First-principles data

Calculations on the tetragonal Zn$_2$MgTe$_3$(1 0 0) surface in No. 119 (10.9 Å thick layer) with r²SCAN+D4 yield a surface energy σ of 0.4 J/m².

With r²SCAN, we obtain for the (010) surface of Cr5Fe3 in Cmmm (5.9 Å film) (remark: doubtful: the reference from which the result counts may be unsound) a surface energy σ of 2.3 J/m².

With PBEsol, we obtain for the monoclinic Sn$_2$Au$_3$Pd$_2$(0 1 0) surface in No. 12 (7.0 Å thick layer) a surface energy σ of 1.1 J/m².

Calculations on the tetragonal SnRh$_2$Y(1 0 0) surface in No. 139 (6.7 Å thick layer) with LDA (remark: doubtful: it includes the strain energy of another functional's geometry) yield a surface energy σ of 1.5 J/m².

With SevenNet-l3i5 (machine-learned potential), we obtain for the (010) surface of Li2CdGeS4 in Pmn21 (13.6 Å film) a surface energy σ of 0.2 J/m².

Calculations on the hexagonal Al$_3$IrNb$_2$(10$\bar{1}$0) surface in No. 194 (13.4 Å thick layer) with HSE06 (remark: doubtful: it includes the strain energy of another functional's geometry) yield a surface energy σ of 1.9 J/m².

With r²SCAN, we obtain for the monoclinic Au$_2$NiLa$_2$(0 0 1) surface in No. 12 (10.5 Å thick layer) a surface energy σ of 0.9 J/m².

With MACE-MPA-0 (machine-learned potential), we obtain for the tetragonal CoIr$_2$Mn(1 0 0) surface in No. 119 (7.3 Å thick layer) a surface energy σ of 2.5 J/m².